According to r2SCAN+rVV10, MgHoCsCl6 (P312) has a mn* parallel to the (001) plane of 2.1 m_e and an electron effective mass along the c axis of 10 m_e.